Calculated properties

Task: estimate the CCSD(T)//ωB97X-D3(BJ) result for the gas-phase dissociative electron attachment e⁻ + LaI3 → LaI2 + I⁻ (remark: not checked against measurements).
Answer: thermodynamic threshold (T = 0 K) 0.92 eV

Q: What does ωB97X-D3(BJ) give for gaseous SnH2(NH3)⁺ (doublet, cation of: amminedihydridotin)?
A: The Sn–H interatomic distance (central atom to ligand) is 1.702 Å, the interatomic distance d(Sn-N) is 2.251 Å, the H–Sn–H angle is 118 degrees and the hydrogen–tin–nitrogen angle is 97 degrees.

Task: estimate the r²SCAN ΔSCF on r²SCAN+rVV10 geometries result for an F atom (in C2F3O2; bonded to C, and to Zr of the surface) of reacted CF3COOH (split into C2F3O2 (on Zr) and H (on O)) on hydroxylated monoclinic ZrO2 (-111) facet with 4.5 μ-OH groups per nm² (coverage 0.75 × 10¹⁴ cm⁻²) (remark: not checked against measurements; other products may be lower).
Answer: ΔBE(F 1s) vs. F bonded to C in CF3COOH(g) -1.42 eV, initial-state F 1s chemical shift referenced to C-bonded F in the free CF3COOH molecule 0.26 eV and core-hole screening part of the F 1s CLS relative to F bonded to C in an isolated CF3COOH molecule -1.68 eV

Q: What does B2GP-PLYP-D3(BJ)//ωB97X-D3(BJ) give for gaseous Al(vinyl) (name: vinylaluminium) (remark: not checked against measurements)?
A: The vertical ionisation energy (VIE) is 7.85 eV and the adiabatic ionization energy is 7.73 eV.

Task: estimate the HSE06 result for wurtzite GaN with 16.7% Li and 16.7% Nb on the cation sublattice (fully relaxed, single Ga32Li8Nb8N48 SQS) (remark: the same calculation in r2SCAN+rVV10 missed its lab check).
Answer: ε∞ perpendicular to c 5.85 and ε∞,∥ 6.12

Q: What does harmonic transition-state theory on RPBE//rev-vdW-DF2 give for the reaction Ta((CH3)3CN)(N(CH3)2)3* → Ta(N(CH3)2)3* + (CH3)3CN* on Al-terminated Al3Ta(110)?
A: The log10 of the reverse rate coefficient in s⁻¹ per surface site at 300 °C, for unit coverages of the reacting species is -5.3 and the log₁₀ of the surface reaction probability per collision from the gas phase at 300 °C is -27.7.

Task: estimate the r²SCAN result for an O vacancy with added H near the interface of amorphous HfO2 on amorphous SiO2 (0.3 Å into the amorphous HfO2 from interface 1) (remark: one site in one model; a lower structure may be missing; not checked against measurements).
Answer: energy to release H to an interstitial site 4.0 Å into amorphous SiO2, Fermi level at mid-gap of amorphous HfO2 1.70 eV

Q: What does r²SCAN+rVV10 give for Ca-doped monoclinic Hf0.5Zr0.5O2 (P21/c) with Ca on 6.25% of cation sites and charge-compensating vacancies on 3.12% of O sites (fully relaxed, single Hf15Zr15Ca2O62 SQS)?
A: The unit-cell angle β is 99.2 degrees and the average volume per cation is 34.97 Å^3.